| crystal | space group | system | functional | remark | result |
|---|---|---|---|---|---|
| tungsten | - | - | HSE06 | - | electronic density of states near the Fermi level (within about 0.2 eV) 0.300 states/eV per atom; average vF 9.710 10⁵ m/s |
| LiNaNb2S6 | Pmm2 | - | PBEsol | doubtful: the gap is so narrow that the bands may be inverted | electron effective mass m* 0.21 m0 |
| copper(I) dicyanamide | Cmcm | +2% biaxial strain in the (001) plane | B3LYP | - | calculated Eg (direct) 4.549 eV |
| CdSnAsSb | R3m | on the lattice of ZnSnAsSb | PBEsol | - | calculated VBM–CBM gap 0.0 eV |
| YSc3InN5 | Imm2 | - | r2SCAN | - | min. optical phonon freq. at Γ (imag. as negative) 104.2 cm-1; lattice thermal conductivity (κxx + κyy + κzz)/3 at 300 K 9.107 W m⁻¹ K⁻¹; isotopically pure lattice thermal conductivity κ_pure at 300 K, averaged over x, y and z 9.110 W m⁻¹ K⁻¹ |
| Ga4NSb2As | I-42m | - | r2SCAN | - | highest Γ-point phonon frequency of the simulation cell 503.6 cm-1 |
| Y2ZnIn | Fm-3m | - | HSE06 | without LO-TO splitting | top zone-centre optical mode 153 cm-1 |
| Hg2SnGeAs4 | I-4 | - | r2SCAN | - | heat of formation 0.0 eV atom⁻¹ |
| Al2SbAs | P4/mmm | -1.2% uniaxial strain along [110] | PET-OMat-S (machine-learned potential) | - | ΔE vs. the undeformed cell 1.273 meV/atom; stress along the uniaxial loading direction (positive for tension) -1.637 GPa |
| Ti3Rh2Pt | P4/mmm | - | PET-MAD-S 1.6 (machine-learned potential) | - | C44 55.85 GPa; Hill-averaged Poisson ratio 0.387; speed of sound (longitudinal, polycrystalline) 4.681 km s⁻¹; transverse sound velocity vt of the polycrystalline aggregate 2.014 km s⁻¹; ΘD (elastic) 274.4 K |
| In6Al2Sb5As3 | Cm | - | PET-OMat-S (machine-learned potential) | - | heat of formation -0.2 eV atom⁻¹ |
| CsRbTe | F-43m | - | PBEsol | - | heat of formation -1.0 eV atom⁻¹ |